Calculated properties

reactant complex of the gas-phase abstraction Ru(CH3)Cp(CO)2 + Cl → Ru(CH2)Cp(CO)2 + HCl, doublet by ωB97X-D3(BJ) → distance between the C and H atoms whose bond is broken in the reaction 1.10 Å, Mayer bond index of the C-H bond that the reaction cleaves 0.95, Cl–H distance (bond formed in the reaction) 2.75 Å, Cl-H MBO (bond formed on reaction) 0.00